With HSE06 ΔSCF on r²SCAN geometries, we obtain for As_Zr in monoclinic ZrO2 (charge -1, atom: As with 3 O at 1.82 to 1.86 Å, part of the defect) (remark: such values missed their lab check) a core-level As 3d binding-energy shift (relative to As on Zr's site at charge +1) of -1.66 eV.
Calculations on the gas-phase reaction HN(CH3)2 + cyclo[NHSiH2NHSiH2] → CH3N(CH3)SiH2NHSiH2NH2 (second reactant: a molecular model of a silazane ring of two Si; surface modeled: silicon nitride) with ωB97M-V//ωB97X-D3(BJ) yield a Eckart tunneling factor at the highest transition state (100 °C) of 1.2, a Eckart tunneling factor at the highest transition state (200 °C) of 1.1, a Eckart tunneling factor at the highest transition state (300 °C) of 1.1 and a Eckart tunneling factor at the highest transition state (400 °C) of 1.1.
With ωB97M-V//ωB97X-D3(BJ), we obtain for the gas-phase dissociation AsH(NMe2)⁺ → As(NMe2)⁺ + H (remark: not checked against measurements) a dissociation energy at 0 K of 2.97 eV.
With PBEsol on HSE06 geometries, we obtain for an O vacancy with added 2 F (charge 0; 5.6 Å into the amorphous Al2O3 from the interface; nearest its centre are F at 1.4 Å, Al at 1.7 Å and O at 1.9 Å) in a stack of a-Al2O3/a-InGaZnO4 stack (remark: atoms' shifts narrowly missed their lab check; one small model of the interface) an initial-state O 1s binding-energy shift caused by the defect (one atom 4.9 Å from the defect's centre) of -0.32 eV.
With PBEsol ΔSCF on r²SCAN+rVV10 geometries, we obtain for an O atom (in OH; bonded to H, and to Si of the surface) of reacted HCOOH (split into OH (on Si) and CHO (on Co and Si)) on pristine CoSi2(111) terminated by a complete Si–Co–Si triple layer (adsorbed at a surface density of 0.91 × 10¹⁴ per cm²) (remark: its lab check passed, but had no case like this; other products may be lower) a core-level O 1s binding energy (from the Fermi level, calibrated to one measured line) of 531.33 eV.
With HSE06-D3(BJ)//r²SCAN+rVV10, we obtain for the reaction Al* + 3 F* + 3 Hhfac(g) → Al(hfac)3(g) + 3 HF(g) at the added Al atom (originally bonded to 5 F) on alpha-AlF3 (01-12) slab with one surplus AlF3 formula unit on the surface (simulation cell with a 1.92 nm² cross-section parallel to the surface) (remark: r2SCAN+rVV10 missed its lab check on which materials etch) an overall reaction energy per atom removed of 1.73 eV.
With r²SCAN+rVV10, we obtain for hexafluoroacetylacetone (enol) adsorbed on hydroxylated α-Al2O3(0001), with 15.3 bridging OH per nm² (undissociated, 0.73 molecules/nm²) (remark: at best metastable, as a reacted form is lower in r2SCAN+rVV10) a net Bader charge on the adsorbate of -0.04 e and a vacuum level shift on adsorption of 0.11 eV.
Calculations on removal of one neutral iodine atom from gaseous LuI2⁻ to leave LuI⁻ with ωB97M-V//ωB97X-D3(BJ) (remark: not checked against measurements; includes a large, rough spin-orbit shift) yield a dissociation energy at 0 K of 4.63 eV.
Calculations on a surface O atom (bonded to H and Si, and to In of the adsorbate; donating an H bond to Cl; 0.1 Å above the adsorbate-free surface's top heavy atom) beside the adsorbed product of the step In-O-H* + HfCl4 → In-O-HfCl3* + HCl (earlier: InMe3 binds at O-H and loses Me as CH4, then H2O replaces the grafted group's Me with OH, releasing CH4 (twice)) on SiO2(101) (α-cristobalite, single SiOH: 4.9 nm⁻²) (adsorbed at a surface density of 0.61 × 10¹⁴ per cm²) with PBEsol ΔSCF on r²SCAN+rVV10 geometries (remark: its lab check passed, but had no case like this; the product may have lower forms) yield a core-level O 1s binding energy (from the vacuum level of the adsorbate-free surface, calibrated to one measured line) of 539.21 eV and a core-level O 1s binding-energy shift (relative to the substrate's own line) of 1.26 eV.
Calculations on cleavage of free GaH(NH2)2⁺ into Ga(NH2)2 and H with the charge retained on the H fragment with ωB97M-V//ωB97X-D3(BJ) (remark: not checked against measurements) yield a dissociation energy at 0 K of 8.09 eV.
With optB88-vdW//rev-vdW-DF2, we obtain for the elementary step CH2NH2* → CHNH2* + H* on the Si-terminated (210) surface of HfSi (cell with b < c < a) (remark: the same calculation in rev-vdW-DF2 missed its lab check) an activation barrier from the adsorbed reactant of 0.84 eV.
Calculations on gaseous BaF (name: barium monofluoride) with binary-encounter-Bethe (BEB) theory on Hartree-Fock orbitals with an ωB97M-V threshold (remark: not checked against measurements; too low, as an outer core shell is left out) yield a total electron-impact ionization cross section at 50 eV of 6.66 Å², a total electron-impact ionization cross section at 70 eV of 6.14 Å², a total electron-impact ionization cross section at 100 eV of 5.46 Å², a total electron-impact ionization cross section at 200 eV of 3.98 Å², a total electron-impact ionization cross section at 500 eV of 2.26 Å² and a total electron-impact ionization cross section at 1000 eV of 1.36 Å².
With DFT (r2SCAN), we obtain for Ni_i in hexagonal GaN (lowest-energy configuration for each charge state) (remark: not checked against measurements) a lowest principal value of the elastic dipole (positive if it expands the crystal) (charge +1, Fermi level at the valence band top) of 14.0 eV, a middle principal value of the elastic dipole (positive if it expands the crystal) (charge +1, Fermi level at the valence band top) of 14.6 eV and a highest principal value of the elastic dipole (positive if it expands the crystal) (charge +1, Fermi level at the valence band top) of 16.2 eV.
With B3LYP-D4/C-PCM with no outer waters, we obtain for Sb(OH)2(H2O)2⁺ (aq) (seesaw geometry, singlet state) a highest harmonic wavenumber of 3794 cm-1.
Calculations on As_Nb in ferroelectric LiNbO3 (at the chemical-potential limit giving the lowest formation energy, Δμ(As) = 0 eV, Δμ(Nb) = -4.9 eV (elemental references)) with r²SCAN with HSE06 band edges (remark: not checked against measurements) yield a formation energy with Fermi level at valence band top (charge -2) of 8.79 eV and a formation energy with Fermi level in mid gap of 1.44 eV.
Calculations on isolated Ru(ads) on biaxially strained Rh(111) (ε = −1.5%, compressive) with r²SCAN+rVV10 (remark: this method missed its lab check on metal adatoms; the slab's magnetism may be an artefact) yield an adsorption energy from the free atom (negative if bound) of -4.565 eV.
With rev-vdW-DF2//r²SCAN+rVV10, we obtain for the reaction Pb (adatom) + Si (top layer) → Pb (top layer) + Si (adatom) (an adatom's exchange into the top layer) on clean strained Si(001)-(2×1), ε∥ = −1.5% (cell cross-section 2.29 nm² parallel to the surface) (remark: not checked against measurements) a reaction energy of 0.38 eV.
Calculations on the Σ19 (331)[1-10] symmetric tilt grain boundary in bcc Ta with PBEsol + Landauer transport (remark: the same calculation in r2SCAN missed its lab check; may depend on the cell's size) yield a specific resistance of 0.756 fΩ m², a mean electron reflection probability of 57.1 % and a Landauer conductance per area of 0.7549 ×10¹⁵ S/m².
With ωB97M-V//ωB97X-D3(BJ), we obtain for e + In(CF3)2 → CF3 + In(CF3)+ + 2e (dissociative ionization, gas phase) (remark: not checked against measurements) a thermochemical threshold energy at 0 K of 9.03 eV.
Calculations on C_N in β-Si3N4 in P63/m, hexagonal (N site surrounded by 3 Si atoms averaging 1.74 Å away, m_tot(q = 0) = 1 μB, m_tot(q = -1) = 0 μB, q = 0 not in its ground-state configuration) with HISS (remark: such values missed their lab check) yield an emission width at 0 K (electron capture at charge 0) of 0.66 eV and an emission width at 0 K (hole capture at charge -1) of 0.66 eV.
With B2GP-PLYP-D3(BJ)//ωB97X-D3(BJ), we obtain for the gas-phase dissociation InMe(SiMe3) → In(SiMe3) + CH3 (remark: not checked against measurements) a bond dissociation energy at 0 K of 1.34 eV.
Calculations on the elementary step SiClCH3* + * → SiCH3* + Cl* on NiSi2(111) with Si termination with rev-vdW-DF2 yield a Si-Cl distance in the transition state (breaking bond) of 2.51 Å, a magnitude of the transition state's imaginary frequency (rigid slab) of 134 cm-1, a net Bader charge on the adsorbate in the transition state of -0.23 e and a zero-point correction to the forward barrier of -0.02 eV.
Calculations on the gas-phase dissociation AlMe3(NMe3) → AlMe2(NMe3) + CH3 with r²SCAN-D4//ωB97X-D3(BJ) (remark: not checked against measurements) yield a bond dissociation energy at 0 K of 3.39 eV.
Calculations on monoclinic P21/c ZrO2 doped with 9.38% Ce on the cation sites (fully relaxed, single Zr29Ce3O64 SQS) with r²SCAN+rVV10 yield a mean Bader charge of Ce of 2.41 e, a mean Bader charge of Zr of 2.68 e and a mean Bader charge of O of -1.33 e.